The (110) facet of ZnCN2 (space group I-42d) (12.4 Å thin film) was studied in HSE06, where its ⟨dNN⟩ equals 1.399 Å, its slab thickness d between the centres of the outermost atoms equals 11.04 Å and its shortest nearest-neighbor distance equals 1.184 Å.

The (11-20) facet of CdGaSbSe (space group R3m) (10.8 Å thin film) was studied in HSE06, where its ⟨dNN⟩ equals 2.544 Å, its slab thickness d between the centres of the outermost atoms equals 9.271 Å and its shortest nearest-neighbor distance equals 2.393 Å.

Within PBEsol, the (11-20) facet of Pd3Au2In2Sn (space group R3m) (8.8 Å thin film) is found to have a ⟨dNN⟩ of 2.658 Å, a slab thickness d between the centres of the outermost atoms of 7.950 Å and a shortest nearest-neighbor distance of 2.572 Å.

The (10-10) surface of Co2Ga2Ge (space group P-3m1) (3.4 Å film) was studied in r²SCAN, where its ⟨dNN⟩ equals 2.337 Å, its slab thickness d between the centres of the outermost atoms equals 2.402 Å and its shortest nearest-neighbor distance equals 2.310 Å.

The (0001) facet of VSn2 (space group P6_422) (12.1 Å thin film) was studied in PBEsol (remark: doubtful), where its ⟨dNN⟩ equals 2.797 Å, its slab thickness d between the centres of the outermost atoms equals 10.10 Å and its shortest nearest-neighbor distance equals 2.721 Å.

The (010) facet of Ti2WCo3Ge3 (space group Amm2) (5.2 Å thin film) was studied in PBEsol, where its ⟨dNN⟩ equals 2.398 Å, its slab thickness d between the centres of the outermost atoms equals 3.806 Å and its shortest nearest-neighbor distance equals 2.287 Å.

Within PBEsol, the (0001) surface of Ca2Pd6Si (space group R-3m) (10.1 Å film) is found to have a ⟨dNN⟩ of 2.445 Å, a slab thickness d between the centres of the outermost atoms of 7.872 Å and a shortest nearest-neighbor distance of 2.279 Å.

The (110) surface of W (space group Pm-3n) (15.1 Å film) was studied in r²SCAN, where its ⟨dNN⟩ equals 2.571 Å, its slab thickness d between the centres of the outermost atoms equals 13.86 Å and its shortest nearest-neighbor distance equals 2.504 Å.

The (110) facet of Ta5Ru3 (space group P4/mmm) (9.0 Å thin film) was studied in r²SCAN, where its ⟨dNN⟩ equals 2.643 Å, its slab thickness d between the centres of the outermost atoms equals 6.890 Å and its shortest nearest-neighbor distance equals 2.544 Å.

Within r²SCAN, the (110) facet of Zr4Zn3Al (space group P4/mmm) (4.3 Å thin film) is found to have a ⟨dNN⟩ of 2.783 Å, a slab thickness d between the centres of the outermost atoms of 2.642 Å and a shortest nearest-neighbor distance of 2.647 Å.

Within r²SCAN, the (0001) facet of Co3Ga4 (space group R-3m) (12.8 Å thin film) is found to have a ⟨dNN⟩ of 2.410 Å, a slab thickness d between the centres of the outermost atoms of 11.28 Å and a shortest nearest-neighbor distance of 2.372 Å.

The (11-20) facet of Ba3As (space group R-3m) (6.9 Å thin film) was studied in r²SCAN, where its ⟨dNN⟩ equals 3.436 Å, its slab thickness d between the centres of the outermost atoms equals 4.507 Å and its shortest nearest-neighbor distance equals 3.053 Å.

The (100) facet of Zn2CdTe3 (space group Cmc2_1) (13.1 Å thin film) was studied in HSE06, where its ⟨dNN⟩ equals 2.650 Å, its slab thickness d between the centres of the outermost atoms equals 11.63 Å and its shortest nearest-neighbor distance equals 2.579 Å.

Within PBEsol, the (100) facet of IrIn (space group C2/m) (6.5 Å thin film) (remark: doubtful: the cells may differ in a second way, such as a distortion that only some of them made, so their differences needn't come from the stated change) is found to have a ⟨dNN⟩ of 2.586 Å, a slab thickness d between the centres of the outermost atoms of 5.440 Å and a shortest nearest-neighbor distance of 2.481 Å.

Within PBEsol, the (10-10) facet of CrNi5 (space group P-62m) (14.7 Å thin film) is found to have a ⟨dNN⟩ of 2.419 Å, a slab thickness d between the centres of the outermost atoms of 13.44 Å and a shortest nearest-neighbor distance of 2.386 Å.

The (11-20) facet of TaW3N4 (space group P-6m2) (5.7 Å thin film) was studied in r²SCAN, where its ⟨dNN⟩ equals 2.088 Å, its slab thickness d between the centres of the outermost atoms equals 4.211 Å and its shortest nearest-neighbor distance equals 2.043 Å.

Within r²SCAN, the (110) facet of RhPt5Pd4 (space group P4/mmm) (3.9 Å thin film) is found to have a ⟨dNN⟩ of 2.661 Å, a slab thickness d between the centres of the outermost atoms of 2.044 Å and a shortest nearest-neighbor distance of 2.610 Å.

Within r²SCAN, the (110) facet of Ta4Nb5Rh (space group P4/mmm) (9.2 Å thin film) is found to have a ⟨dNN⟩ of 2.728 Å, a slab thickness d between the centres of the outermost atoms of 6.885 Å and a shortest nearest-neighbor distance of 2.584 Å.

Within HSE06+D3, a two-dimensional crystal of NbSe2Br2 (space group C2/m) (1-layer slab) is found to have a ⟨dNN⟩ of 2.524 Å, a vertical distance between the top and bottom atoms of 4.338 Å, a unit cell dimension a of 6.652 Å and a b lattice parameter of 11.63 Å.

The (010) facet of HfAuN (space group Pmmn) (10.1 Å thin film) was studied in r²SCAN, where its ⟨dNN⟩ equals 2.306 Å, its slab thickness d between the centres of the outermost atoms equals 8.194 Å and its shortest nearest-neighbor distance equals 2.014 Å.

Within r²SCAN, the (110) facet of ordered Mg0.5Zn0.5Hf2 (space group P4/mmm) (8.9 Å thin film) is found to have a ⟨dNN⟩ of 2.909 Å, a slab thickness d between the centres of the outermost atoms of 7.346 Å and a shortest nearest-neighbor distance of 2.805 Å.

The (11-20) facet of ordered Ca2NCl0.5I0.5 (space group R-3m) (5.5 Å thin film) was studied in HSE06, where its ⟨dNN⟩ equals 2.482 Å, its slab thickness d between the centres of the outermost atoms equals 5.002 Å and its shortest nearest-neighbor distance equals 2.174 Å.

Within PBEsol, a (101) film of LaRu2Sb2 (about 8 Å thick (on the ordered crystal's own axes), with As for the outermost Sb) is found to have a ⟨dNN⟩ of 2.508 Å, a vertical distance between the top and bottom atoms of 6.796 Å and a nearest-neighbour distance from a substitution site to the rest of the slab of 2.420 Å.

A film, in (10-10) orientation, of Zr6VGa2 (around 13 Å in thickness, indices relative to the ordered structure's axes, outermost Ga exchanged for Sn) was studied in PBEsol, where its ⟨dNN⟩ equals 2.775 Å, its vertical distance between the top and bottom atoms equals 11.39 Å and its nearest-neighbour distance from a substitution site to the rest of the slab equals 2.897 Å.

The (100) facet of Ti3Ga (space group Pmmn) (6.9 Å thin film) was studied in r²SCAN, where its ⟨dNN⟩ equals 2.682 Å, its slab thickness d between the centres of the outermost atoms equals 4.595 Å and its shortest nearest-neighbor distance equals 2.583 Å.

Within PBEsol, the (100) facet of Fe2Pd8Sb (space group C2/m) (6.7 Å thin film) is found to have a ⟨dNN⟩ of 2.537 Å, a slab thickness d between the centres of the outermost atoms of 5.339 Å and a shortest nearest-neighbor distance of 2.460 Å.

The (100) facet of AuAg (space group Pmma) (11.9 Å thin film) was studied in r²SCAN, where its ⟨dNN⟩ equals 2.854 Å, its slab thickness d between the centres of the outermost atoms equals 9.640 Å and its shortest nearest-neighbor distance equals 2.854 Å.

Within r²SCAN, the (11-20) surface of PtAuBi2 (space group R-3m) (6.0 Å film) is found to have a ⟨dNN⟩ of 2.795 Å, a slab thickness d between the centres of the outermost atoms of 4.028 Å and a shortest nearest-neighbor distance of 2.735 Å.

Within r²SCAN, the (010) facet of Ca5LaN4 (space group C2/m) (3.6 Å thin film) is found to have a ⟨dNN⟩ of 2.238 Å, a slab thickness d between the centres of the outermost atoms of 2.931 Å and a shortest nearest-neighbor distance of 2.202 Å.

The (11-20) facet of Ag4Al3 (space group R3m) (5.8 Å thin film) was studied in r²SCAN, where its ⟨dNN⟩ equals 2.678 Å, its slab thickness d between the centres of the outermost atoms equals 4.263 Å and its shortest nearest-neighbor distance equals 2.632 Å.

Within PBEsol, the (100) surface of Ni6GeTe2 (space group I4mm) (5.5 Å film) is found to have a ⟨dNN⟩ of 2.404 Å, a slab thickness d between the centres of the outermost atoms of 4.543 Å and a shortest nearest-neighbor distance of 2.289 Å.

A two-dimensional crystal of Sn2Te2Se (space group R-3m) (2-layer slab) was studied in r²SCAN+rVV10, where its ⟨dNN⟩ equals 2.934 Å, its vertical distance between the top and bottom atoms equals 16.71 Å and its mean spacing of neighbouring layers equals 9.868 Å.